DFT results

compound & system & theory & ε_HOMO relative to E_vac on the atom's side [eV] & energy of the lowest unoccupied state referenced to the atom-side vacuum level [eV] \\
\hline
single Mo atom on unsupported 1H-phase WS2 monolayer with one substitutional O at an upper-face S site & where the adatom comes to rest from above, 2D periodic sheet model with 81 atoms & r2SCAN+rVV10 & -4.83 & -3.78 \\
single Pb atom on freestanding pristine monolayer 1H-MoS2 & adsorption geometry, 81-atom sheet under periodic boundary conditions & r2SCAN+rVV10 & -4.60 & -4.15 \\
Mo adatom on free-standing single-layer 1T-PtSe2 with a V_Pt monovacancy & where the adatom comes to rest from above, 2D periodic sheet model with 47 atoms & HSE06+rVV10 on r2SCAN+rVV10 geometries & -5.19 & -4.44 \\
lone chromium adatom on suspended monolayer 1H-WS2 with a tungsten monovacancy & adsorption geometry, 80-atom sheet under periodic boundary conditions & r2SCAN+rVV10 & -5.94 & -4.47 \\